Simulation summary

## GaSc3C [Pm-3m], (Ga_Sc + Sc_Ga) defect complex, charge: 0
r2SCAN meta-GGA results
energy cost of swapping two nearby atoms: 5.56 eV

## Sc0.25Fe0.75F3 [R-3c], statistically disordered mixed crystal
r2SCAN+U results
average Fe–F bond length: 1.94 angstrom
average Sc–F bond length: 2.01 angstrom

## Zr2Ti2N3 [C2/m]
r2SCAN meta-GGA results
calculated bandgap energy: 0.00 eV

## α-CaAlF5 [C2/c], Ti on Al's site
r2SCAN with HSE06 band edges results
emission FWHM at 300 K for hole capture in charge state 0: 0.87 eV